HSE06 ΔSCF on r²SCAN+rVV10 geometries run on aminated monoclinic HfO2(001), with 3.8 bridging NH2 and 3.8 bridging OH per nm², surface Hf atom (bonded to 5 O, and to 2 O of the adsorbate; 1.3 Å below the adsorbate-free surface's top heavy atom) beside reacted CO2 (turned into CH2NO2 (with NH2 from the slab, on Hf)), coverage 0.95 per nm² (remark: its lab check passed, but had no case like this; the surface is metastable, as it has a lower form; its calibration, in a metal, may not carry over; other products may be lower; less sure for a transition metal in a compound) finished: Hf 4f7/2 binding energy (referenced to the vacuum level of the adsorbate-free surface, calibrated to one measured line) = 20.77 eV